Calculated properties

| Compound | System | Functional | Remark | Shortest Ir-Ir bond distance [Å] | Longest Ir–Ir bond [Å] | Length of the Ir-N bond to the adsorbed species [Å] |
|---|---|---|---|---|---|---|
| uncovered (111) face of iridium | surface Ir atom (bonded to 9 Ir, and to N of the adsorbate; 0.1 Å above the adsorbate-free surface's top heavy atom) beside intact adsorbed N2O, coverage 0.98 × 10¹⁴ cm⁻² | r2SCAN+rVV10 | at best metastable, as a reacted form is lower | 2.71 | 2.76 | 1.98 |